First-principles data

Compound, Functional, Remark, Stretched Rh-O bond length in the TS geometry (bond breaking) [Å]
"loss of the CF3C(O)CC(CF3)O ligand from adsorbed Rh(CF3C(O)CC(CF3)O)(CO)2, giving Rh(CO)2* + CF3C(O)CC(CF3)O*, on Rh(111)", rev-vdW-DF2, "the saddle has no imaginary mode on a rigid slab; the barrier may be far too high, as the path may not begin at the reactant's lowest pose", 2.31